First-principles data

Q: What does HSE06+rVV10 on r²SCAN+rVV10 geometries give for one Cs atom on free-standing monolayer h-BN with a four-atom hole (one B and its three neighbours) (where it lands, in a periodic sheet of 68 atoms)?
A: The energy of the highest occupied state referenced to the atom-side vacuum level is -2.02 eV and the lowest unoccupied molecular orbital (LUMO) energy with respect to the vacuum on the atom's side of the sheet is -1.37 eV.

Q: What does DD-RSH-CAM give for As substituting for O in tetragonal zirconium(IV) silicate (I4₁/amd) (remark: an unsure finite-size correction; this method missed its lab check)?
A: The (5+/3+) charge transition level above the VBM is 3.57 eV and the (5+/3+) charge transition level below the CBM is 4.41 eV.

Task: estimate the PBE0-D3(BJ) result for the gas-phase reaction Al(CH3CH(CH2)CH3)2(acac) → Al(CH3CH(CH2)CH3)(acac)(CH3) + CH3CHCH2 (acac: acetylacetonate) (remark: the same calculation in ωB97M-V missed its lab check on main-group barriers).
Answer: enthalpy of activation at 298 K for a single step 238.5 kJ/mol and entropy of activation at 298 K and 1 bar for a single step 4 J/(mol K)

Task: estimate the rev-vdW-DF2//r²SCAN+rVV10 result for InCl₃ on the hydroxylated (0001) face of alpha-phase Al₂O₃ bearing 15.3 bridging OH nm⁻² (adsorbed without dissociation, 0.73/nm²) (remark: not checked against measurements; counts from the monomer, though the vapour can be largely dimers).
Answer: adsorption energy, defined as E(adsorbate/surface) − E(surface) − E(free adsorbate) -2.16 eV